beryllium aluminate in Pnma, #62, temperature: 300, grain: 20 | DFT-HSE06 | phonon thermal conductivity along c at 300 K from Boltzmann transport calculations with the HSE06 hybrid functional: 34.78 W/mK; vs experiment: thermal conductivity = 23 W/(m K) (single crystal, undoped)
PbLaBi3Nb2O11Te in P21, gap: HSE06, wavelength: 248, period: 100, width: 30, height: 180 | r²SCAN with the gap of HSE06, with independent particles | index of refraction of the film at 248 nm: 2.80 | film extinction coefficient at 248 nm: 1.61
ScTe2 in Immm, #71 | DFT-r2SCAN | atomic volume: 28 Å3/atom
Zr5C4Cl2 in P-3m1, #164 | r²SCAN, for the best-conducting or the mean polarisation (remark: above a zero of ε1 at 1.43 eV that is too damped to count) | energy ħω_pl of the lowest plasma resonance (highest-conductivity or mean polarisation): 20.69 eV
bismuth oxysulfide in Pnnm, #58 | r²SCAN+rVV10 | bulk elastic modulus: 67 GPa
Ca2MgPd6 in Fm-3m, #225 | DFT-r2SCAN | magnetization M: 0.0 μB/atom
Hf3O2S4 in C2/m, #12, carriers: electrons | DFT-HSE06 | minimum eigenvalue of the electron effective mass tensor at the HSE06 level: 0.26 m_e | HSE06 electron effective mass along the heaviest direction: 23.13 m_e | assured DOS mass m_d* for electrons from HSE06: 1.34 m_e | HSE06 conduction-band complexity factor: 5.8 | assured electron Fermi-surface complexity factor N_v*K* at the HSE06 level: 2.8 | HSE06 minimum direct CB1–CB2 splitting near the CBM: 0.63 eV
PtSnO4 in I41md, #109 | DFT-r2SCAN | shear modulus: 87 GPa | Young's modulus of elasticity: 231 GPa